{"compound": "C8H8BrClO", "space_group": "#14", "method": "r2SCAN+rVV10", "calculated VBM–CBM gap [eV]": 3.5}
{"compound": "VMnTe4", "space_group": "#10", "method": "HSE06", "calculated VBM–CBM gap [eV]": 0.0}
{"compound": "NbAg7S6", "space_group": "#1", "method": "HSE06", "calculated VBM–CBM gap [eV]": 1.5}
{"compound": "NbSc2Ba3O9", "space_group": "#164", "method": "HSE06", "calculated VBM–CBM gap [eV]": 0.0}
{"compound": "PdC6N2H18Cl2", "space_group": "#12", "method": "HSE06", "calculated VBM–CBM gap [eV]": 4.0}
{"compound": "UTlCl4", "space_group": "#15", "method": "HSE06", "calculated VBM–CBM gap [eV]": 0.8}
{"compound": "RuAl3", "space_group": "P42/mnm", "method": "HSE06", "calculated VBM–CBM gap [eV]": 0.5}
{"compound": "Y5La4", "space_group": "#139", "method": "r²SCAN", "calculated VBM–CBM gap [eV]": 0.0}